Within r2SCAN+rVV10, HF-dosed hydroxylated m-HfO₂(001), 7.6 bridging OH/nm² before dosing and 1.9 HF/nm² adsorbed (A = 1.05 nm² per surface cell) is found to have a mean Bader charge before the modification (surface Hf bonded to 1 F of the added atoms) of 2.69 e, a mean Bader charge after the modification (surface Hf bonded to 1 F of the added atoms) of 2.77 e, a mean length of the intact back bonds to O before the modification (surface Hf bonded to 1 F of the added atoms) of 2.093 Å and a mean length of the intact back bonds to O after the modification (surface Hf bonded to 1 F of the added atoms) of 2.148 Å.